Calculated properties

- CeTl2RbCl6 (space group #14): r2SCAN+U cerium site moment 0.99 Bohr magnetons
- LaCm2N3 (space group C2/m): r2SCAN meta-GGA number of electrons in occupied 5d states per La atom 1.4, E_F-referenced center of mass of the occupied La 5d partial DOS -2.41 eV, number of electrons in occupied 4f states per La atom 0.2, E_F-referenced center of mass of the occupied La 4f partial DOS -1.95 eV, Cm 6d PDOS per atom integrated over occupied states 1.4, centre of gravity of the filled curium 6d states with respect to the Fermi energy -2.41 eV
- Ag2TeO4 (space group #15): r2SCAN meta-GGA electron effective mass for density of states calculations 0.35 m₀, conduction band effective density of states N_c at 300 K 5.2e+18 per cm³, energy of the next conduction band above the lowest one 0.95 eV, hole effective mass 5.3 m₀, m_h* (DOS) 9.0 m₀, effective density of states for holes at T = 300 K 6.8e+20 per cm³
- LaIrGeO (space group P4/nmm): r2SCAN meta-GGA optical absorption per unit volume of a small spherical particle in water between 400 and 700 nm 15 μm²/μm³, optical absorption per unit volume of a small spherical particle in water between 700 and 1350 nm 2.8 μm²/μm³
- ScY2Rb3Se6 (space group #12): r2SCAN+rVV10 shifted to the HSE06 gap direct absorption onset at α = 1 μm⁻¹ 3.39 eV, computed excess of the optical onset over the energy gap 0.79 eV, direct absorption onset at α = 10 μm⁻¹ 3.48 eV, α_dir(589 nm) 0.00 per μm, η_max of an ideal 0.5 μm thick solar cell (direct transitions only) 1.4 %
- SnHfO4 (space group #119): r2SCAN meta-GGA computed min. direct gap (incl. SOC) 4.14 eV
- C14H8Cl2O2 (space group #13): r2SCAN+rVV10 nearest-neighbour C–H distance 1.08 Å, nearest-neighbour C–O distance 1.22 Å, shortest C–C distance 1.38 Å, nearest-neighbour C–Cl distance 1.73 Å
- BiLi6NaO6 (space group #166): r2SCAN meta-GGA average volume per atom 10.4 Å3/atom
- InBiSr2Se5 (space group #36): HSE06 hybrid DFT computed direct gap E_g^dir 2.07 eV, computed E_gap with SO coupling 1.60 eV, computed min. direct gap (incl. SOC) 1.85 eV
- NbTa4Hf (space group #164): r2SCAN meta-GGA average volume per atom 18.6 Å3/atom
- Sc6As2P3S (space group #12): r2SCAN meta-GGA nearest-neighbour Sc–P distance 2.63 Å, nearest-neighbour Sc–As distance 2.69 Å, nearest-neighbour Sc–S distance 2.69 Å
- SrIr2Al2 (space group I4/mmm): r2SCAN meta-GGA average Bader charge of Sr 1.39 e, average Bader charge of Ir -2.63 e, average Bader charge of Al 1.93 e
- VBiAgO5 (space group #15): r2SCAN meta-GGA density of states at the Fermi level 0.057 per eV per atom
- NbGaO4 (space group #82): r2SCAN+rVV10 EFG V_zz (Ga) -0.019 ×10²¹ V/m², Ga quadrupolar asymmetry parameter η_Q 0.00, Ga quadrupolar coupling constant C_Q (absolute value) 0.080 MHz, highest-frequency Ga NQR line 0.040 MHz, EFG V_zz (Nb) -0.52 ×10²¹ V/m², Nb quadrupolar asymmetry parameter η_Q 0.00
- Co21Sc2B6 (space group #225): r2SCAN meta-GGA d ln μ/d ln V of the magnetic moment μ 1.19, bulk modulus 207 GPa
- LiRhZnSn (space group F-43m): r2SCAN meta-GGA average Bader charge of Li 0.85 e, average Bader charge of Rh -1.10 e, average Bader charge of Zn 0.17 e, average Bader charge of Sn 0.08 e